interstitially incorporated Ag in amorphous SiO$_2$, net charge +1, mean of per-cell minimum-energy sites / r2SCAN (remark: a learned potential made the glass) / Bader charge of Ag 0.77 e / net spin moment 0 μB
ZnO, (V$_\text{O}$ + Ag$_\text{Zn}$) complex, charge +1, atom: Ag with 3 O at 2.28 Å, part of the defect / r2SCAN / Bader charge of Ag (ground state) 0.52 e
an extra Ag atom in amorphous Ta50N32O18, relaxed from the largest voids, mean over sites / r2SCAN (remark: a learned potential made the glass) / Bader charge of Ag (at rest) 0.33 e / Bader volume of Ag (at rest) 16.9 Å³ / magnetic moment of Ag (at rest) 0.0 μB / distance from Ag to its nearest atom (at rest) 2.24 Å
single Ag atom on suspended pristine single-layer 1H-WSe$_2$, 6% biaxial tension applied, as adsorbed / r2SCAN+rVV10 / Bader charge of Ag 0.46 e / shortest Ag-Se distance 2.65 Å / shortest Ag-W distance 3.20 Å